Formula & System & Functional & Remark & Result \\
\hline
Cu(111) (clean surface) & Al atom (bonded to 3 H and N, and to 3 Cu of the surface) of intact adsorbed AlH3(NMe3), surface coverage 1.14 nm⁻² & r2SCAN on r2SCAN+rVV10 geometries & at best metastable, as a reacted form is lower & Al Bader charge (ground state) 2.18 e; Bader charge of Al with the core hole (hole charge included) 1.62 e; adsorbate's uptake of Bader electrons in response to core ionisation (overstates the charge transfer) 1.09 \\
clean surface of Al₂O₃ in the amorphous phase & surface Al atom (bonded to 3 O, and to Cl of the adsorbate; 0.1 Å below the adsorbate-free surface's top heavy atom) beside intact adsorbed TiCl4, surface coverage 0.90 nm⁻² & r2SCAN on r2SCAN+rVV10 geometries & one small patch, and a learned potential made the glass; at best metastable, as a reacted form is lower & Al Bader charge (ground state) 2.46 e; Bader charge of Al with the core hole (hole charge included) 2.87 e \\
hydroxyl-covered hexagonal La₂O₃(0001) bearing 10.0 OH groups per square nanometer & Al atom (in C3H7AlO; bonded to O, and to 3 O of the surface) of the adsorbed product of the step O-H* + O-AlMe(OiPr)* → (O)2Al(OiPr)* + CH4 (earlier: AlMe2(OiPr) monomer binds at O-H and loses Me as CH4), surface coverage 0.83 nm⁻² & r2SCAN on r2SCAN+rVV10 geometries & one of several forms of this termination; the surface is metastable, as it has a lower form; the product may have lower forms; a little less sure, as it converged slowly & Bader charge of Al with the core hole (hole charge included) 2.90 e; adsorbate's uptake of Bader electrons in response to core ionisation (overstates the charge transfer) 0.41 \\
fluorinated wurtzite-phase ZnO(10-10) carrying 11.9 F/nm² & Al atom (in AlCl2; bonded to 2 Cl, and to F and O of the surface) of reacted AlCl3 (split into AlCl2 (on F and O) and Cl (on Zn)), surface coverage 0.75 nm⁻² & r2SCAN on r2SCAN+rVV10 geometries & the surface is metastable, as it has a lower form; other products may be lower & Al Bader charge (ground state) 2.44 e; Bader charge of Al with the core hole (hole charge included) 2.75 e; adsorbate's uptake of Bader electrons in response to core ionisation (overstates the charge transfer) 0.29 \\
Al(111) (clean surface) & surface Al atom (bonded to 9 Al, and to W of the adsorbate; 0.1 Å above the adsorbate-free surface's top heavy atom; one of 3 alike) beside the adsorbed product of the step W(CO)6 → W(CO)5* + CO*, surface coverage 0.91 nm⁻² & r2SCAN on r2SCAN+rVV10 geometries & the product may have lower forms & Al Bader charge (ground state) 0.19 e; Bader charge of Al with the core hole (hole charge included) -1.17 e \\